First-principles data

Compound & Space group & System & Theory & Result \\
\hline
zinc-blende gallium bismuthide & - & germanium substituting for gallium, 1/16 substitution & PBEsol & a-axis length 6.344 Å; ⟨d$_{NN}$⟩ (dopant site, 4-fold coordination) 2.783 Å; change in cell volume per atom 0.529 % \\
monoclinic In$_{2}$AlPAs$_{2}$ & #8 & silicon substituting for phosphorus, x_Si = 25% & PBE & a-axis length 13.98 Å; b 4.219 Å; unit-cell edge length c 5.935 Å; ⟨d$_{NN}$⟩ (dopant site, 4-fold coordination) 2.548 Å; change in cell volume per atom 0.750 % \\